Computed values

compound & space group & method & result \\
\hline
Ca$_2$VN$_3$ & No. 36 & r2SCAN & incompressibility 109 GPa \\
SrZnOSe & P63mc & r2SCAN & modulus of rigidity 30.8 GPa; Young's modulus 79.4 GPa; Poisson's coefficient ν 0.29; density ρ 4.98 g cm⁻³; bulk modulus −V(∂P/∂V) 61.6 GPa; Ranganathan–Ostoja-Starzewski anisotropy index 0.06 \\
MgSnF$_4$ & No. 15 & r2SCAN & density-of-states mass of conduction electrons 0.60 m_0; N$_c$ at 300 K 1.2e+19 per cm³; splitting between the lowest and second-lowest conduction bands 0.69 eV; effective mass of a hole (m*$_h$) 2.8 m_0; hole DOS mass m$_{dh}$ 4.5 m_0; effective valence band density of states (300 K) 2.4e+20 per cm³ \\
TaNb$_6$Sn & No. 200 & r2SCAN & unscreened free-electron (Drude) plasma energy 2.75 eV; lowest plasmon excitation energy 20.26 eV; localised surface plasmon Q factor (−ε$_1$/ε$_2$) for 633 nm light 0.15; fraction of incident sunlight absorbed by an opaque specimen 34 %; visible light transmittance of a 10 nm film 17 %; mean imaginary dielectric constant ε₂ due to interband transitions at wavelengths of 800 to 2500 nm 73 \\
KFePdO$_4$ & No. 10 & r2SCAN+U & conduction-band effective mass 2.20 m_0 \\
yttrium carbodiimide & No. 167 & r2SCAN & ab-plane effective electron mass 2.5 m_0; electron effective mass m$_e$* along the c direction 1.0 m_0 \\
CsKTl$_2$F$_4$ & No. 10 & r2SCAN & conduction-band effective mass 0.63 m_0 \\
MgPd$_4$Ga$_2$Al & No. 166 & r2SCAN & modulus of rigidity 45.1 GPa; Young's modulus 123 GPa; Poisson's coefficient ν 0.36; density ρ 8.73 g cm⁻³; bulk modulus −V(∂P/∂V) 142 GPa; Ranganathan–Ostoja-Starzewski anisotropy index 1.5 \\